Computed values

Compound  Symmetry  System  Functional  Remark  Result
gaseous AlCl2(iPr-amd)  -  name: dichloro(N,N'-diisopropylacetamidinato)aluminium  ωB97M-V without VV10//ωB97X-D3(BJ)  -  dipole moment 6.40 D
corundum (Al2O3)  -  nitrogen substituting for oxygen adjacent to magnesium substituting for aluminum, charge -1, spin 1/2, about C1 symmetry, nucleus: N with 3 Al at 1.86 to 1.96 Å and 1 Mg at 2.18 Å, part of the defect and with the most spin  hybrid DFT (HSE06)  -  net p spin on the atom (in its PAW sphere) 0.536 electrons
baddeleyite (ZrO2)  -  hydrogen at an interstitial site adjacent to lanthanum substituting for zirconium, charge 0, atom: O with 1 H at 0.98 Å, 2 Zr at 2.20 Å, 1 La at 2.46 Å and 1 O at 2.55 Å, 1.0 Å from the defect  PBEsol ΔSCF on r2SCAN geometries  such values missed their lab check  core-level O 1s binding-energy shift (relative to the same site in the perfect crystal) 1.65 eV; core-level O 1s binding-energy shift (relative to the mean over O's sites in the perfect crystal) 1.42 eV
wurtzite ZnO(0001) with a bridging hydroxyl coverage of 5.6 OH/nm²  -  reaction O-H* + Zn(acac)2 → O-Zn(acac)* + Hacac (first ligand exchange), surface supercell of 1.08 nm²  HSE06-D3(BJ)//r2SCAN+rVV10  not checked against measurements; the polar slab has an unscreened field  reaction energy (from the separated reactants to the separated products) -0.25 eV; reaction energy (from the separated reactants to the adsorbed products, before desorption) -1.03 eV; desorption energy of the gaseous product 0.78 eV
monoclinic HfO2  P2_1/c  lutetium substituting for hafnium adjacent to lutetium substituting for hafnium, total spin moment of 1 μB in the -1 charge state and 0 μB in the -2 charge state, with a metastable structure in the -1 charge state  DD-r2SCAN  one charge is never the lowest (negative U); the pair isn't bound at some charges  mass-weighted displacement ΔQ between the charge states (-1/-2) 3.62 amu^½ Å; largest displacement of an atom between the charge states (-1/-2) 0.17 Å
C on O's site with added H near the interface of amorphous SiO2 on β-Ga2O3(-201)  -  3.2 Å into the β-Ga2O3 from interface 1  hybrid DFT (HSE06)  one site in one model; a metastable level; the passivant doesn't stay bonded at the defect; includes a wider rearrangement of the stack; an unsure charge correction; its depth differs with its charge; this method missed its lab check  transition level above valence band of β-Ga2O3 (+7/+5) 3.35 eV
bimolecular gas-phase insertion step GeH2 + WF6 → W(GeH2F)F5  -  -  transition-state theory with Eckart tunneling on ωB97M-V//ωB97X-D3(BJ) (ωB97X-V for some structures)  this method missed its lab check on rates; may be far slower at low pressure  log10 of the reaction probability per collision (100 °C, high-pressure limit) -6.2; log10 of the reaction probability per collision (200 °C, high-pressure limit) -5.6; log10 of the reaction probability per collision (300 °C, high-pressure limit) -5.2; log10 of the reaction probability per collision (400 °C, high-pressure limit) -4.9
cubic rocksalt (B1) GaN with magnesium and tungsten substituting 37.5% and 12.5% of the cations, respectively  -  unstressed, disorder represented by a single Ga24Mg18W6N48 quasirandom cell  DFT (PBEsol)  the same calculation in r2SCAN+rVV10 missed its lab check  energy relative to the wurtzite phase 151.8 meV per formula unit
reaction Ru(C2H5)Cp(CO)2* → RuCp(CO)2* + C2H5* on Ru(10-15) precovered with 1.8 (Cp) per nm²  -  A = 1.69 nm²  harmonic transition-state theory on r2SCAN+rVV10//rev-vdW-DF2  the same calculation in rev-vdW-DF2 missed its lab check on clean surfaces' barriers; the barrier may be far too high, as the path may not begin at the reactant's lowest pose; may be too fast, as any rise to the separated fragments isn't counted  log10 of the forward rate constant in s⁻¹ (200 °C) 2.5; log10 of the forward rate constant in s⁻¹ (300 °C) 4.3; log10 of the forward rate constant in s⁻¹ (400 °C) 5.6; log10 of the reaction probability per collision from the gas (300 °C, if the layer doesn't block it) 0.0
amorphous In-Ga-Zn oxide (In:Ga:Zn = 2:3:1)  -  In atom (bonded to 6 O at 2.07 to 2.43 Å), defect-free, quenched sample 6  r2SCAN with semicore states  such values missed their lab check, which had only other elements; a learned potential made the glass  quadrupole coupling C_Q of ¹¹⁵In -320 MHz
8-formula-unit BaTiO3 perovskite supercell with 6 La substituted for Ba and 6 Al for Ti  -  one quasi-random cell, stress-free, space group Ama2, pseudocubic axes a ≤ b ≤ c, single domain at 0 K and fixed strain  r2SCAN+rVV10 with PBEsol's Born charges and ε∞  this method missed its lab check  mean static permittivity 34.3; static permittivity along a 38.9; static permittivity along b 31.9; static permittivity along c 31.9
reaction SiH3CH3* → CH3* + SiH3* on Si-terminated MnP-type RhSi(011) (axes b < a < c) precovered with 8.8 Cl per nm²  -  A = 1.58 nm²  rev-vdW-DF2  the saddle has no imaginary mode on a rigid slab  C-Si distance in the transition state (breaking bond) 2.10 Å; net Bader charge on the adsorbate in the transition state 0.20 e; zero-point correction to the forward barrier -0.02 eV